{"formula": "O6 Pb2 Ti1 Zr1", "sg": "Pmm2", "case": "-4.5% [010] uniaxial strain, lateral dimensions fixed", "xc": "DFT (PBEsol)", "mean distance to the nearest neighbour [Å]": 2.020, "shortest distance from Zr to its first shell of neighbours [Å]": 1.961, "longest distance from Zr to its first shell of neighbours [Å]": 2.303}
{"formula": "B2 S2 Te1", "sg": "I41md", "case": "-3.6% [110] uniaxial strain, lateral dimensions fixed", "xc": "DFT (PBE)", "mean distance to the nearest neighbour [Å]": 1.998, "shortest distance from Te to its first shell of neighbours [Å]": 2.245, "longest distance from Te to its first shell of neighbours [Å]": 2.245}
{"formula": "Bi2Pd", "sg": "I4/mmm", "case": "-3.6% uniaxial strain along [110], other dimensions held", "xc": "PBE+D3(BJ)", "mean distance to the nearest neighbour [Å]": 2.913, "shortest distance from Bi to its first shell of neighbours [Å]": 2.913, "longest distance from Bi to its first shell of neighbours [Å]": 2.981}
{"formula": "Na2 O3 Si1", "sg": "Cmc21", "case": "+2.4% biaxial strain parallel to (010), zero out-of-plane strain", "xc": "DFT (PBEsol)", "mean distance to the nearest neighbour [Å]": 1.869, "shortest distance from Si to its first shell of neighbours [Å]": 1.618, "longest distance from Si to its first shell of neighbours [Å]": 1.700}
{"formula": "Zr2P2ClBr", "case": "sheet", "xc": "DFT (PBEsol)", "mean distance to the nearest neighbour [Å]": 2.637, "height between the outermost atoms [Å]": 7.390, "lattice constant a [Å]": 3.807, "mean distance from the P site to its 4 nearest neighbours [Å]": 2.557}
{"formula": "CaTiO3", "sg": "Pm-3m", "case": "on the lattice of CaZrO3", "xc": "r2SCAN meta-GGA", "mean distance to the nearest neighbour [Å]": 2.226, "mean distance from the Ti site to its 6 nearest neighbours [Å]": 2.056}
{"formula": "Hf2ZrSiO8", "sg": "Amm2", "case": "on the lattice of Hf2ZrTiO8", "xc": "DFT (PBEsol)", "mean distance to the nearest neighbour [Å]": 1.947, "mean distance from the Si site to its 4 nearest neighbours [Å]": 1.859}
{"formula": "Bi2 Se1 Te2", "sg": "R-3m", "case": "-4.5% biaxial strain parallel to (0001), zero out-of-plane strain", "xc": "PBE+D3(BJ)", "mean distance to the nearest neighbour [Å]": 3.002, "shortest distance from Se to its first shell of neighbours [Å]": 3.013, "longest distance from Se to its first shell of neighbours [Å]": 3.013}
{"formula": "CaCd2Sb2", "sg": "P-3m1", "case": "on the lattice of CaMn2Sb2", "xc": "DFT (PBE)", "mean distance to the nearest neighbour [Å]": 2.860, "mean distance from the Cd site to its 7 nearest neighbours [Å]": 2.977}
{"formula": "Ag2BrI", "sg": "C2/m", "case": "+1.2% shear strain between [010] and [100]", "xc": "DFT (PBE)", "mean distance to the nearest neighbour [Å]": 2.891, "shortest distance from I to its first shell of neighbours [Å]": 2.910, "longest distance from I to its first shell of neighbours [Å]": 3.162}
{"formula": "Pb1 S1 Se1 Zn1", "sg": "P-6m2", "case": "lattice parameters set to SnZnSSe values", "xc": "rev-vdW-DF2", "mean distance to the nearest neighbour [Å]": 2.521, "mean distance from the Pb site to its 3 nearest neighbours [Å]": 2.783}
{"formula": "As1 In3 P2", "sg": "P3m1", "case": "+2% biaxial strain parallel to (0001), zero out-of-plane strain", "xc": "DFT-LDA", "mean distance to the nearest neighbour [Å]": 2.568, "shortest distance from In to its first shell of neighbours [Å]": 2.547, "longest distance from In to its first shell of neighbours [Å]": 2.635}
{"formula": "Sr2NCl", "sg": "R-3m", "case": "+2% biaxial strain in the (0001) plane, other dimensions held", "xc": "DFT (PBEsol)", "mean distance to the nearest neighbour [Å]": 2.757, "shortest distance from Cl to its first shell of neighbours [Å]": 3.133, "longest distance from Cl to its first shell of neighbours [Å]": 3.133}
{"formula": "Ga3 In1 O6", "sg": "Pc", "case": "lattice parameters set to Al3InO6 values", "xc": "DFT (PBEsol)", "mean distance to the nearest neighbour [Å]": 1.915, "mean distance from the Ga site to its 6 nearest neighbours [Å]": 1.957}
{"formula": "GeSi5N8", "sg": "Pm", "case": "+2% uniaxial strain along [010], other dimensions held", "xc": "r2SCAN meta-GGA", "mean distance to the nearest neighbour [Å]": 1.743, "shortest distance from N to its first shell of neighbours [Å]": 1.718, "longest distance from N to its first shell of neighbours [Å]": 1.838}
{"formula": "aktashite (Cu6Hg3As4S12)", "case": "+1.5% [0001] uniaxial strain, lateral dimensions fixed", "xc": "DFT (PBE)", "mean distance to the nearest neighbour [Å]": 2.350, "shortest distance from S to its first shell of neighbours [Å]": 2.301, "longest distance from S to its first shell of neighbours [Å]": 2.632}
{"formula": "MoTaS3Se", "sg": "P3m1", "case": "on the lattice of MoReS3Se", "xc": "PBE+D3(BJ)", "mean distance to the nearest neighbour [Å]": 2.442, "mean distance from the Ta site to its 6 nearest neighbours [Å]": 2.445}
{"formula": "Ti2VSnSe8", "sg": "P-3m1", "case": "-3.6% biaxial strain in the (0001) plane, other dimensions held", "xc": "PBE+D3(BJ)", "mean distance to the nearest neighbour [Å]": 2.546, "shortest distance from Se to its first shell of neighbours [Å]": 2.493, "longest distance from Se to its first shell of neighbours [Å]": 2.636}
{"formula": "W3MoIr2Cu2", "sg": "Pm", "case": "+3% biaxial strain in the (010) plane, other dimensions held", "xc": "r2SCAN meta-GGA", "mean distance to the nearest neighbour [Å]": 2.700, "shortest distance from Cu to its first shell of neighbours [Å]": 2.703, "longest distance from Cu to its first shell of neighbours [Å]": 2.916}
{"formula": "O2 Sn1", "sg": "Pbcn", "case": "lattice parameters set to PbO2 values", "xc": "DFT (PBEsol)", "mean distance to the nearest neighbour [Å]": 2.141, "mean distance from the Sn site to its 6 nearest neighbours [Å]": 2.164}
{"formula": "LaAlO3", "sg": "P3m1", "case": "on the lattice of LaScO3", "xc": "DFT (PBE)", "mean distance to the nearest neighbour [Å]": 2.078, "mean distance from the Al site to its 4 nearest neighbours [Å]": 2.049}
{"formula": "Sn3ZnO4", "case": "sheet, +3% biaxial strain in its plane", "xc": "DFT (PBEsol)", "mean distance to the nearest neighbour [Å]": 2.106, "height between the outermost atoms [Å]": 2.303, "shortest distance from Sn to its first shell of neighbours [Å]": 2.214, "longest distance from Sn to its first shell of neighbours [Å]": 2.306}
{"formula": "Mo2 Se5 Te3 Zr2", "case": "two-dimensional crystal", "xc": "DFT (PBE)", "mean distance to the nearest neighbour [Å]": 2.648, "height between the outermost atoms [Å]": 3.929, "lattice constant a [Å]": 7.176, "lattice constant b [Å]": 12.41, "mean distance from the Mo site to its 6 nearest neighbours [Å]": 2.644}
{"formula": "Mo1 Re1 S8 W2", "sg": "P-6m2", "case": "+1.5% shear deformation between [1-100] and [0001]", "xc": "PBE+D3(BJ)", "mean distance to the nearest neighbour [Å]": 2.401, "shortest distance from S to its first shell of neighbours [Å]": 2.390, "longest distance from S to its first shell of neighbours [Å]": 2.410}